alpha-Al2O3 (R-3c), H_i–Vac_O complex, charge state -1, C1 symmetry
functional: DFT (r2SCAN)
defect bond length d_H-Al (shortest): 1.531 Å
total magnetic moment (spin contribution): 0 Bohr magnetons

Ni (Fm-3m), interstitial C, ferromagnetic, most stable site, C next to 6 Ni, C taken from diamond
functional: PBEsol on rescaled RPBE geometries
remark: the same calculation in RPBE missed its lab check on heats of solution
solution energy E_sol excluding zero-point energy: 0.59 eV

Pca2₁ HfO2 with 18.8% Nd on cation sites, compensated by vacancies on 4.69% of O sites, stress-free, Hf26Nd6O61 SQS supercell, one configuration
functional: DFT (r2SCAN)
remark: not checked against measurements; the polar phase is strongly distorted
a-axis length: 5.285 Å
lattice parameter b: 5.130 Å
lattice parameter c: 5.179 Å

(001)-oriented SrIrO3/P4mm-KNbO3/SrIrO3 heterostructure with SrO-terminated electrodes under short-circuit boundary conditions, monodomain ferroelectric of 17 cation planes with NbO2 terminations, cubic-perovskite-type SrIrO3 epitaxially strained to it, atomically sharp interfaces
functional: r2SCAN+rVV10
remark: not checked against measurements
minor principal strain imposed on the electrode to fit the film (positive in tension): 0.2 %
maximum in-plane principal strain applied to the electrode to match the film (positive for tension): 0.2 %

amorphous In-Zn oxide (In:Zn = 1:3), metal with a share of the trapped electrons at an O vacancy (charge 0)
functional: DFT (r2SCAN)
remark: such values missed their lab check; a learned potential made the glass; some sites may ionize in a larger cell; some sites aren't minima in HSE06; some sites include a lasting rearrangement of the glass
average magnitude of C_Q(⁶⁷Zn) over 8 such Zn sites: 17.7 MHz
lower end of the range of ⁶⁷Zn C_Q magnitudes across 8 sites occupied by zinc: 10.6 MHz
unsigned ⁶⁷Zn QCC (C_Q), max. over 8 Zn sites: 38.4 MHz
1σ spread in the magnitude of C_Q(⁶⁷Zn) across 8 Zn sites: 9.0 MHz

oxidative addition reaction Co(CO)3 + H2O → CoH(OH)(CO)3 in the gas phase
functional: transition-state theory with Eckart tunneling on CCSD(T)//ωB97X-D3(BJ)
remark: the same calculation in ωB97M-V missed its lab check on rates; a large T1 diagnostic; may be far slower at low pressure; its basis overbinds saddles with such heavy atoms, so the barrier is probably too low
log10 of the high-pressure-limit rate constant (cm³ molecule⁻¹ s⁻¹) at 100 °C: -22.2
log10 of the high-pressure-limit rate constant (cm³ molecule⁻¹ s⁻¹) at 200 °C: -20.1
log10 of the high-pressure-limit rate constant (cm³ molecule⁻¹ s⁻¹) at 300 °C: -18.7
log10 of the high-pressure-limit rate constant (cm³ molecule⁻¹ s⁻¹) at 400 °C: -17.7

o-HfO2 (Pca2_1), H_i defect, μ_tot(q = 0) = 1 μB, μ_tot(q = -1) = 0 μB, q = 0 in a metastable atomic configuration
functional: HSE06 + one-dimensional multiphonon theory
remark: one charge is never the lowest (negative U); other routes probably dominate; near or past the s-wave limit, so it only shows fast capture; such values missed their lab check badly, and real capture can be far faster
hole trapping cross-section at 300 K, direct multiphonon mechanism, trap charge -1 before capture: 7.2e-15 cm²
hole trapping cross-section at 150 K, direct multiphonon mechanism, trap charge -1 before capture: 6.6e-15 cm²
hole trapping cross-section at 450 K, direct multiphonon mechanism, trap charge -1 before capture: 9.4e-15 cm²
nonradiative hole capture coefficient at 300 K, direct multiphonon emission, for a centre initially in charge state -1: 4.5e-08 cm³/s
activation energy of the hole capture cross section near 300 K for charge state -1: 0.01 eV

beta-Ga2O3, Te_O defect, O site with Ga coordination number 3 and average bond distance 1.91 Å, supercell moment 1 μB for charge +1, 0 μB for charge 0
functional: hybrid DFT (HSE06)
remark: one charge is never the lowest (negative U); such values missed their lab check
structural relaxation energy of the q = +1 state from the atomic positions of the q = 0 state: 0.96 eV
HR factor, q = +1, starting at the q = 0 geometry: 37
effective vibrational energy ħΩ of the charge +1 state along the +1/0 configuration coordinate: 20 meV
structural relaxation energy of the q = 0 state from the atomic positions of the q = +1 state: 1.06 eV
HR factor, q = 0, starting at the q = +1 geometry: 39
effective vibrational energy ħΩ of the charge 0 state along the +1/0 configuration coordinate: 22 meV

wurtzite AlN with In on 33.3% of the cation sites, stress-free, one quasi-random Al32In16N48 cell
functional: DFT (LDA)
static dielectric constant perpendicular to c at fixed strain: 9.40
εzz (static, z ∥ c) at constant strain: 10.75

magnesium and tantalum co-doped zinc blende AlN, 33.3 at.% Mg and 16.7 at.% Ta on the cation sublattice, stress-free, Al24Mg16Ta8N48 SQS supercell, one configuration
functional: r2SCAN+rVV10
ECN of Al: 3.8
average length of bonds to Al: 1.899 Å
ECN of Ta: 3.9
average length of bonds to Ta: 1.937 Å
ECN of Mg: 3.8
average length of bonds to Mg: 2.066 Å

tetragonal GeSi3 (P-4m2), Fe_i defect, atomically ordered alloy, growth limit most favourable to defect formation, iron chemical potential of -0.84 eV measured from the element
functional: r2SCAN with HSE06 band edges
remark: a lower state may be missing; not checked against measurements
formation energy (charge +1, Fermi level at VBM): 2.19 eV
formation energy (charge 0, Fermi level at VBM): 2.52 eV
defect formation enthalpy with the Fermi energy at midgap: 2.52 eV

the reaction HN(CH3)2* → N(CH3)2* + H* on Al/Sc-terminated Al3Sc(111)
functional: rev-vdW-DF2
transition-state N–H bond length for the bond being broken: 1.59 Å
magnitude of the TS imaginary frequency with the slab atoms held fixed: 957 cm⁻¹
transition-state net Bader charge of the adsorbate: -0.80 e
ΔE_ZPE‡ for the forward reaction: -0.25 eV

rock-salt ZrN (Fm-3m), C migration by the vacancy mechanism, path: the lowest for long-range travel, on N's site, paired with a vacancy of N
functional: RPBE
remark: a rival form or path lies close; not checked against measurements
lowest principal value of the migration dipole tensor, P_saddle − ⟨P_ground⟩ with the ground state averaged over its orientations (positive when it dilates the lattice): -9.4 eV
intermediate principal component of the activation elastic dipole, saddle point minus orientation-averaged ground state (positive if it expands the crystal): 7.5 eV
ΔP_max, largest principal elastic dipole of the transition state after subtracting the orientation-averaged ground-state dipole (positive for dilatation of the crystal): 25.1 eV

a Si dangling bond (backed by two Ge and one Si) with Al in place of the Si near the interface of HfO2/SiO2 on Si0.75Ge0.25(001) strained to Si, 0.6 Å into the Si0.75Ge0.25 from interface 4, the lower (001) face of Si0.75Ge0.25 against SiO2
functional: hybrid DFT (HSE06)
remark: one site in one model; one charge is only metastable; the defect moves or rebonds away from this site; this method missed its lab check
-1/-2 trap level above the Si0.75Ge0.25 valence band edge: -0.44 eV

amorphous In-Ga-Zn oxide (In:Ga:Zn = 2:1:2), O atom (bonded to 2 Ga and 1 Zn; 2.58 Å from the defect) at interstitial H (charge -1; as H on metal; nearest metals Ga at 1.6 Å, Ga at 2.1 Å, Zn at 2.9 Å, Ga at 3.2 Å and Ga at 3.2 Å)
functional: HSE06 on r2SCAN geometries
remark: such values missed their lab check; a learned potential made the glass; usually not the lowest form at this charge
¹⁷O quadrupolar coupling constant C_Q: 4.79 MHz

gas-phase reaction Hf(CH3)2Cp2 + HOSiH2OSiH2OH → Hf(OSiH2OSiH2OH)(CH3)2Cp + CpH, second reactant: a molecular model of a pair of neighbouring silanols; surface modeled: silica
functional: ωB97X-D3(BJ)
remark: another of the model's groups binds in the highest saddle, which may lie too low
activation entropy ΔS‡ at 298 K and 1 bar for the singlet pathway from isolated reactants: -217.0 J/(mol K)
zero-point vibrational energy contribution to the enthalpy of activation from separated reactants along the singlet path: -10.6 kJ/mol

gaseous nitrogen trifluoride (NF3), N atom (bonded to 3 F), in the isolated-molecule limit
functional: PBEsol ΔSCF on r2SCAN+rVV10 geometries
EB(N 1s) (E_vac = 0, calibrated to one experimental line): 414.13 eV
nitrogen 1s core-electron binding energy shift (ΔCEBE) from N bonded to 3 H in gaseous NH3: 8.61 eV

polar orthorhombic (Pca21) Hf0.5Zr0.5O2 with Ge on 6.25% of the cation sites, (111) film at -1% biaxial strain, one quasi-random Hf15Zr15Ge2O64 cell
functional: r2SCAN+rVV10
mean Born dynamical charge of Ge: 4.43 e
mean Born dynamical charge of Hf: 5.23 e
mean Born dynamical charge of Zr: 5.31 e
mean Born dynamical charge of O: -2.61 e

gas-phase reaction ZnCl(OEt) → Zn(OEt) + Cl
functional: ωB97M(2)//PBE0-D3(BJ)
bond dissociation enthalpy (BDE) at 298 K: 436.8 kJ/mol

Hf-site vacancy in a freestanding monolayer of the 1T polytype of HfS2
functional: dielectric-dependent range-separated hybrid r2SCAN
most stable charge state for EF at midgap: 0.00 e
maximum stable defect charge q_max: 2 e
smallest stable q (signed): -2 e

Si(110) surface with all other surface sites capped by H, reaction Si4H10(g) → Si2H5* + Si2H5* (dissociative adsorption) at two bonded surface atoms (bare Si and bare Si), surface supercell of 1.25 nm²
functional: HSE06-D3(BJ)//r2SCAN+rVV10
remark: not checked against measurements
binding energy before reaction (negative if bound): -1.01 eV
ΔE_rxn from the separated reactants to the product: -2.92 eV

gas-phase ligand exchange Ru(C2H5)Cp(CO)2 + SiCl4 → RuCpCl(CO)2 + SiCl3CH2CH3
functional: ωB97M-V//ωB97X-D3(BJ)
remark: not checked against measurements
H(products) − H(reactants) at 298 K: -30.4 kJ/mol
ΔrG(100 °C, 1 bar): -39.0 kJ/mol
ΔrG(200 °C, 1 bar): -41.0 kJ/mol
ΔrG(300 °C, 1 bar): -43.0 kJ/mol
ΔrG(400 °C, 1 bar): -44.9 kJ/mol

amorphous In-Ga-Zn oxide (In:Ga:Zn = 2:2:1), O atom (bonded to 2 In and 1 Ga; 3.93 Å from the defect) at interstitial H (charge -1; as a hydroxyl; nearest metals Ga at 2.3 Å, In at 2.5 Å, In at 2.7 Å, In at 2.9 Å and Zn at 3.2 Å)
functional: DFT (r2SCAN)
remark: not checked against measurements; a learned potential made the glass; metals trap two of the electrons, and in HSE06 such forms are almost never as stable as charge +1; without the cell's charged background, about 0.2 eV higher per unit of positive charge; with the core hole its sign may differ
O 1s binding energy shift in the initial-state approximation, relative to the O mean in the pristine film: -0.23 eV
initial-state chemical shift of the O 1s XPS binding energy from the same atom's defect-free value: -0.13 eV

Ru(tmm)(CO)3 adsorbed on Ru(0001) precovered with 7.5 NH per nm², 1.59 nm² cell, tmm: trimethylenemethane
functional: r2SCAN+rVV10//rev-vdW-DF2
remark: the same calculation in rev-vdW-DF2 missed its lab check on clean surfaces; an adsorbed state may be short-lived
adsorption energy difference from the bare surface (positive if weaker): 0.68 eV